Ca$_3$Sr$_2$Ba$_4$(010) in #12, t$_{film}$ = 4.7 Å
functional: PET-OMat-S (machine-learned potential)
surface energy per unit area: 0.31 J m⁻²

Hf$_4$GeC$_2$Bi(11$\bar{2}$0) in #187, t$_{film}$ = 5.0 Å
functional: HSE06
calculated band-gap energy: 0.00 eV

CuSn2Sb3 in Cc, Pb substituting for Sn (site 2 of 2), 1 in 12
functional: PBEsol
substitutional energy: 0.38 eV

Mn$_2$CrSrF$_8$ in #65
functional: r2SCAN+rVV10
remark: not the ground state; doubtful: it includes the strain energy of another functional's geometry
E$_{form}$: -3.14 eV/atom